ordered W$_{0.5}$Mo$_{0.5}$ (space group Imma), (001) slab, film thickness 18.0 Å by r2SCAN → electron work function 4.7 eV
1T-TiSe$_2$ (space group P$\bar{3}$m1), two-dimensional structure, N = 3 layers by r2SCAN+rVV10 → electron work function 5.5 eV
YAs, (001) film, about 12 Å thick, with Sc for the outermost Y by r2SCAN → electron work function 4.5 eV
Cu$_2$Co (space group Fm$\bar{3}$m), (111) slab, film thickness 9.6 Å by PBE (remark: doubtful: the cells may differ in a second way, such as a distortion that only some of them made, so their differences needn't come from the stated change) → electron work function 4.2 eV
Ni$_2$MnSi, (110)-cut slab, approx. thickness 8 Å, Fe instead of the outermost Mn by PBE → electron work function 4.7 eV
CoMoSi (space group Pnma), (100) slab, film thickness 12.1 Å by PBE → electron work function 4.8 eV
half-Heusler ScAuSn (space group F-43m), (110) surface, 11.3 Å film by PBE → electron work function 4.1 eV
EuIn2Bi2 (space group P-3m1), (10-10) surface, 4.6 Å film by PBEsol → electron work function 4.1 eV
ZnAgCa$_2$ (space group Amm2), (010) slab, film thickness 6.1 Å by PBEsol → electron work function 3.3 eV
CoFe$_2$Mn (space group P4mm), (110) slab, film thickness 5.9 Å by PBEsol → electron work function 4.9 eV
WC-type NbN, (11$\bar{2}$0) slab, film thickness 7.3 Å by PW91 → electron work function 4.1 eV; vs expt.: NbN (phase not stated): work function = 3.92 eV
tetragonal Zr$_2$Cu, (110) slab, film thickness 6.8 Å by LDA → electron work function 4.2 eV
Pd$_2$SrAs$_2$ (space group I4/mmm), (100) slab, film thickness 4.4 Å by PBEsol → electron work function 3.9 eV
ZrTe2 (space group P-3m1), sheet, 1 layer by LDA → electron work function 5.1 eV
ordered NbS$_{1.5}$Te$_{0.5}$ (space group Pmn2$_1$), two-dimensional structure, N = 4 layers by LDA (remark: doubtful) → electron work function 6.0 eV
ScP, (001)-cut slab, roughly 11 angstroms thick by LDA → electron work function 4.6 eV
Heusler AlCo$_2$V, (110) slab, film thickness 6.0 Å by WC → electron work function 4.6 eV
WMoGeSi3 (space group Amm2), (010) surface, 6.8 Å film by PBEsol → electron work function 4.4 eV
NbFe6Ge6 (space group P6/mmm), (10-11) surface, 3.8 Å film by PBE → electron work function 4.5 eV
ReMoS$_4$ (space group Pmmn), two-dimensional structure, N = 2 layers by PBE+D3(BJ) → electron work function 4.4 eV
S phase (Al$_2$CuMg), (001) slab, film thickness 14.2 Å by PBE+D3(BJ) → electron work function 4.4 eV
Sn$_2$CuAu (space group Imm2), (010) slab, film thickness 10.7 Å by LDA → electron work function 4.5 eV
SrPtSi (space group P213), (001) surface, 9.7 Å film by PBEsol → electron work function 3.4 eV
L10 NiPt (space group P4/mmm), (110) surface, 5.7 Å film by PBEsol → electron work function 5.4 eV